Calculated properties

a fit to the RPA's screening (on r2SCAN's bands) predicts that HgAg₂SiSe₂S₂ in C2 has a screening parameter of 1.23 Å⁻¹.